Calculated properties

Compound & Case & Method & Effective coordination number of Y & Mean bond length of Y [Å] & Effective coordination number of Zr & Mean bond length of Zr [Å] & Effective coordination number of O & Mean bond length of O [Å] \\
\hline
ZrO2:Y (Pca2₁, 6.25% cation-site substitution, 1.56% of O sites vacant for charge balance) & in-plane lattice fixed to the polar phase's (111) plane at -1% biaxial strain, most stable orientation of this phase, one Zr30Y2O63 special quasirandom structure & r2SCAN+rVV10 & 6.4 & 2.252 & 6.7 & 2.138 & 3.4 & 2.142 \\
monoclinic (P21/c) ZrO2 with Y on 12.5% of the cation sites and compensating vacancies on 3.12% of the O sites, with the dopants clustered on neighbouring sites & no applied stress or strain, modeled with a Zr28Y4O62 cell & r2SCAN+rVV10 & 6.1 & 2.235 & 6.5 & 2.139 & 3.4 & 2.149 \\